First-principles data

r2SCAN-D4/SMD//B3LYP-D4 run on the aqueous oxidation of the Si-Si bond of SiH2-SiH2 in the ring SiH2(SiH2)5 (a cluster model of amorphous silicon) by H2O2, 3 further explicit waters, etchant at 1 mol/L, multistep oxidation (remark: this method missed its lab check) finished: Gibbs free energy of the reactant complex relative to the separated reactants at 25 °C = 29.9 kJ/mol, Gibbs free energy change for forming the intermediate adduct from the separated reactants at 25 °C = 89.5 kJ/mol, free energy of the second transition state (Si–O bond forming, Si–Si and O–O bonds breaking, hydrogen transfer) with respect to the isolated reactants at 25 °C = 88.7 kJ/mol, Gibbs energy ΔG of the post-reactive complex relative to the reactants at infinite separation (25 °C) = -441.4 kJ/mol
PBE0-D3(BJ)/SMD//B3LYP-D4 run on Si-H oxidation in Si(OSiH3)3-H by aqueous H2SO5 (Si native oxide cluster model), microsolvated by 3 additional waters, 1 M etchant with its components preassociated, oxidation via a stepwise route (remark: this method missed its lab check) finished: Gibbs free energy of the reactant complex relative to the separated reactants at 25 °C = 29.3 kJ/mol, Gibbs free energy change for forming the intermediate adduct from the separated reactants at 25 °C = 83.1 kJ/mol, ΔG(TS2) relative to separated reactants at 25 °C, H–O forms, Si–H breaks, O–O breaks and 2 H transfers = 108.2 kJ/mol, Gibbs energy ΔG of the post-reactive complex relative to the reactants at infinite separation (25 °C) = -431.5 kJ/mol
ωB97M-V/C-PCM//B3LYP-D4 run on Si nitride Si-N bond cleavage by OH⁻ (Si(NH2)2(OH)-NHSiH3 cluster, aqueous phase), 4 additional explicit H₂O, etchant at 1 mol L⁻¹, associative reaction path (remark: this method missed its lab check) finished: Gibbs free energy of the reactant complex relative to the separated reactants at 25 °C = 3.7 kJ/mol, free energy of the Si–O bond-forming transition state TS1 relative to the isolated reactants at 25 °C = 59.6 kJ/mol, Gibbs free energy at 25 °C of adduct intermediate Int1 referenced to the infinitely separated reactants = 23.0 kJ/mol, relative free energy of the second transition structure (H transfer) at 25 °C, with the sum of the isolated reactants set to zero = 41.2 kJ/mol, relative Gibbs energy of the adduct INT2 (25 °C, separated reactants as zero) = 9.3 kJ/mol, relative free energy ΔG of the adduct INT3 at 25 °C with the separated reactants as reference = 53.4 kJ/mol
r2SCAN-D4/SMD//B3LYP-D4 run on GeF3-NH2 + HCl reaction in water (Ge–N cleavage, cluster model of an oxidized Ge nitride surface), 3 extra explicit H2O, [preassociated etchant] = 1 M, associative mechanism (remark: this method missed its lab check) finished: Gibbs free energy of the reactant complex relative to the separated reactants at 25 °C = 25.1 kJ/mol, Gibbs free energy at 25 °C of adduct intermediate Int1 referenced to the infinitely separated reactants = -25.2 kJ/mol, relative Gibbs energy of the adduct INT2 (25 °C, separated reactants as zero) = -44.7 kJ/mol, G_rel of the 3rd TS (Ge-O bond-forming step, T = 25 °C, zero at separated reactants) = -40.3 kJ/mol, relative free energy ΔG of the adduct INT3 at 25 °C with the separated reactants as reference = -93.5 kJ/mol, Gibbs energy of the fourth transition state relative to the separated reactants, Ge-N breaks and 3 H transfers, 25 °C = -11.9 kJ/mol